DFT results

| crystal | symmetry | case | functional | remark | result | experimental value |
|---|---|---|---|---|---|---|
| Ti₂NiB₂ (titanium nickel boride) | P4/mbm, tetragonal | Cu replacing Ni, 1 out of 8 | DFT (PBEsol) | - | substitution energy 0.89 eV | - |
| Sn2O3 | - | Sb substituting for Sn (6-fold site) in a sheet, 1 in 12 | HSEsol | doubtful | electron affinity 3.73 eV | - |
| Pd3Se4 | R-3m | - | HSE03 | - | density of states within about 0.4 eV of the Fermi level 0.327 states/eV per atom | - |
| CrOCl | Pmmn, orthorhombic | - | hybrid DFT (HSE06) | - | calculated band gap 3.21 eV | band gap 2.8 eV (bulk) |